Within SevenNet-0+D3(BJ) (machine-learned potential), a 2D sheet of ClSbSe (R-3m, No. 166) (1L) is found to have a cleavage energy E_cl of 0.28 J m⁻².
Within LDA, HfO4V (Pmmm, No. 47) (remark: doubtful: it includes the strain energy of another functional's geometry) is found to have a ΔH_f of -3.27 eV atom⁻¹.
Within PBEsol, C19GeMo4Si12W4 (R3m, No. 160) is found to have a N(E) within ~0.4 eV of E_F of 0.387 states/eV per atom.
A (11-20) slab of Nb2Ru (P-3m1, No. 164) (9.0 Å thick) was studied in vdW-DF2 (remark: doubtful: it includes the strain energy of another functional's geometry), where its specific surface energy equals 2.00 J m⁻².